According to r²SCAN, Zr₃WC₄ (R-3m) has a calculated energy band gap of 0.00 eV.

According to HSE06+D3, PbSb3OSe3SF (C2/m) has a calculated energy band gap of 1.37 eV.

According to DD-RSH-CAM with spin-orbit coupling, Hf(TeO₃)₂ (P2₁/c) has a calculated energy band gap of 6.25 eV.

According to HSE, Ba₂Sn₃O₈ (R-3m) has a calculated energy band gap of 3.59 eV.

According to r²SCAN, InTaSe₂ (P6₃/mmc) has a calculated energy band gap of 0.00 eV.

According to r²SCAN, Ac2Si2O7 (Pnma) has a calculated energy band gap of 5.30 eV.

According to HSE, Ti₃TaFe₂NiIrAs₄ (P222₁) has a calculated energy band gap of 1.11 eV.

Measurements on FeAsSe (P21/c) find a band gap of 0.6 eV (arsenopyrite type, ceramic, thermal gap, from data at 600-900 K, resistivity versus temperature). At the HSE level, FeAsSe (P21/c) shows a calculated energy band gap of 1.16 eV.

At the r2SCANh level, scheelite-type sodium perrhenate shows a calculated energy band gap of 4.98 eV.

At the HSE level, Re3CoOs (Cmcm) shows a calculated energy band gap of 0.00 eV.

At the HSE level, CuHg₂GaTe₄ (P-42m) shows a calculated energy band gap of 0.50 eV.

According to r²SCAN, LiCaO (P4/mmm) has a calculated energy band gap of 0.00 eV.

Measurements on SnS2 (2H, P-3m1) find a band gap of 2.2 eV (indirect). According to HSE, tin disulfide (SnS₂) (Fd-3m) has a calculated energy band gap of 2.15 eV.

At the DD-RSH-CAM with spin-orbit coupling level, ScGaO₃ (C2/m) shows a calculated energy band gap of 6.79 eV.

According to r²SCAN, AgZn₂GaSe₄ (I-4) has a calculated energy band gap of 0.99 eV.

According to r²SCAN, Sc3AsSe2 (C2/c) has a calculated energy band gap of 0.00 eV.

According to HSE, Cd₄SeS₃ (Pmn2₁) has a calculated energy band gap of 2.04 eV.

At the r²SCAN level, AlZr₆N₈ (Fm-3m) shows a calculated energy band gap of 0.00 eV.

According to HSE, Hf₂TiNb₃O₉N₃ (P2₁) has a calculated energy band gap of 3.58 eV.

According to HSE, TiMoRuTe (P4/nmm) has a calculated energy band gap of 0.00 eV.

At the HSE level, La2Sn2O5S2 (I4/mmm) shows a calculated energy band gap of 1.67 eV.

At the r2SCAN+U level, KMn₂FeO₆ (C2/m) shows a calculated energy band gap of 2.01 eV.

Experiment gives PbSnF4 (fluorite, Fm-3m) a band gap of 3.5 eV (quenched to room temperature). According to HSE06 with spin-orbit coupling, tetragonal lead tin fluoride has a calculated energy band gap of 4.13 eV.

According to DD-RSH-CAM, CaNiO₃ (Cmcm) has a calculated energy band gap of 2.14 eV.